1. Ti$_{3}$ZnC (Pm$\bar{3}$m): r2SCAN critical temperature for superconductivity with Coulomb parameter μ* = 0.10 0.18 K, critical temperature for superconductivity with Coulomb parameter μ* = 0.16 0.00 K
2. stannite-type copper magnesium tin selenide: r2SCAN mean vibrational wavenumber of the Cu sublattice 113 1/cm, mean vibrational wavenumber of the Mg sublattice 240 1/cm, mean vibrational wavenumber of the Sn sublattice 138 1/cm, mean vibrational wavenumber of the Se sublattice 149 1/cm
3. Tl$_{2}$TeI$_{6}$ (P2$_{1}$/c): r²SCAN+rVV10 phonon contribution to the Helmholtz free energy (T = 50 K) 8 meV/atom, phonon contribution to the Helmholtz free energy (T = 100 K) -5 meV/atom, phonon contribution to the Helmholtz free energy (T = 200 K) -47 meV/atom, phonon contribution to the Helmholtz free energy (T = 298 K) -101 meV/atom, phonon contribution to the Helmholtz free energy (T = 600 K) -313 meV/atom, phonon contribution to the Helmholtz free energy (T = 1000 K) -654 meV/atom
4. BaCrF$_{5}$ (C2/c): r²SCAN+U (remark: has imaginary modes) frequency of the most unstable phonon mode -17 1/cm, upper limit of the phonon spectrum 669 1/cm, highest LO phonon frequency at Γ 669 1/cm